Calculated properties

cesium indium sulfide (Cs6InS4) in P63mc; r2SCAN+rVV10; principal component of the electric field gradient at the indium site 1.10 ×10²¹ V/m²; quadrupole asymmetry parameter for indium 0.00; unsigned quadrupole coupling constant (QCC) of In 20.6 MHz; highest NQR transition frequency for In 3.43 MHz
W-Cr compound W7Cr in R-3m; DFT-r2SCAN; principal component of the electric field gradient at the chromium site 0.84 ×10²¹ V/m²; quadrupole asymmetry parameter for chromium 0.00; unsigned quadrupole coupling constant (QCC) of Cr 3.05 MHz; highest NQR transition frequency for Cr 1.53 MHz
hafnium nickel germanide (Hf4Ni7Ge6) in Im-3m; DFT-r2SCAN; Fermi-level DOS projected onto Hf 5d orbitals (per eV per Hf atom) 0.88; Fermi-level DOS projected onto Ni 3d orbitals (per eV per Ni atom) 0.89; Fermi-level DOS projected onto Ge 4s orbitals (per eV per Ge atom) 0.029; Fermi-level DOS projected onto Ge 4p orbitals (per eV per Ge atom) 0.31
VSb3(PO4)4 in Pm; r2SCAN+U; magnetic moment at the V site 1.50 μ_B
cesium manganese iodide (Cs2MnI5) in P4/mmm; r2SCAN+U+rVV10; average volume per atom 45.4 Å³/atom
Nb4CuSi in P4/mcc; DFT-r2SCAN; E_f -0.28 eV/atom
Zr-Pd-Pt compound Zr2PdPt in Pmn21; DFT-r2SCAN; stiffness matrix element C44 28.3 GPa; stiffness matrix element C55 72.6 GPa; stiffness matrix element C66 66.3 GPa
Nb-V-W compound Nb6VW5 in Immm; DFT-r2SCAN; principal component of the electric field gradient at the vanadium site 0.57 ×10²¹ V/m²; quadrupole asymmetry parameter for vanadium 0.05; unsigned quadrupole coupling constant (QCC) of V 0.713 MHz; highest NQR transition frequency for V 0.153 MHz
manganese vanadium sulfide (MnV2S4) in C2/m; DFT-r2SCAN; B/G ratio 1.55; longitudinal elastic wave velocity (vl) 5.97 km/s; transverse acoustic velocity 3.51 km/s; Debye sound velocity vD 3.89 km/s; characteristic Debye temperature Θ 448 K; minimum lattice thermal conductivity 1.1 W/m·K
CaSn(BO3)2 in R-3; DFT-r2SCAN; unsigned quadrupole coupling constant (QCC) of O 4.64 MHz; highest NQR transition frequency for O 1.23 MHz
La-Cu-Ag compound LaCu2Ag in R-3m; DFT-r2SCAN; DOS at EF 0.66 per eV per atom
Pd-Pt-Cu compound PdPt2Cu5 in I4/mmm; DFT-r2SCAN; average atomic basin volume of palladium from Bader analysis 15.2 Å³; average atomic basin volume of platinum from Bader analysis 17.4 Å³; average atomic basin volume of copper from Bader analysis 10.7 Å³
actinium palladium fluoride (AcPd2F8) in Immm; DFT-r2SCAN; Fermi-level DOS including spin-orbit effects 0.17 per eV per atom
erbium copper arsenide (ErCuAs2) in P4/nmm; DFT-r2SCAN; E_f -0.92 eV/atom
CaYAgTe2S in Cmcm; DFT-HSE06; calculated Eg 1.48 eV
cesium rubidium thallium fluoride (Cs3RbTl2F9) in P-3m1; DFT-r2SCAN; unscreened free-electron (Drude) plasma energy 1.63 eV; smallest eigenvalue of the unscreened plasma frequency tensor 0.12 eV; lowest plasmon energy 1.15 eV; interband absorption onset energy 4.73 eV; transparency window width above the plasmon energy 3.57 eV; solar-weighted absorptance of an optically thick sample 85 %
nickel tin telluride (Ni9Sn2Te) in P4/mmm; DFT-r2SCAN; average volume per atom 12.6 Å³/atom
yttrium tin telluride (Y2SnTe4) in C2/m; DFT-HSE06; calculated Eg 0.87 eV
erbium rhodium boride (ErRh3B) in Pm-3m; DFT-r2SCAN; interband contribution to ε2 at 3 eV 14; interband contribution to ε2 at 5 eV 10
delafossite cuprous ferrite in R-3m; r2SCAN+U; occupation n_3d per Cu atom 9.6; centre of gravity of the occupied Cu 3d states with respect to the top of the valence band -1.54 eV; occupation n_3d per Fe atom 5.7; centre of gravity of the occupied Fe 3d states with respect to the top of the valence band -6.89 eV; occupation n_2p per O atom 5.2; centre of gravity of the occupied O 2p states with respect to the top of the valence band -4.55 eV
CsKCoCl4 in P21/m; r2SCAN+U+rVV10; average net Bader charge per Cs atom 0.88 e; average net Bader charge per K atom 0.87 e; average net Bader charge per Co atom 1.18 e; average net Bader charge per Cl atom -0.73 e
LaMgGa3 in I-4m2; DFT-r2SCAN; E_f -0.56 eV/atom
CsMnFe2Br8 in Cm; r2SCAN+U+rVV10; saturation magnetization 0.12 T
Ac-Au-Zn compound AcAuZn in P63/mmc; DFT-r2SCAN; occupation n_3d per Zn atom 9.9; occupied Zn 3d band center relative to the Fermi level -7.61 eV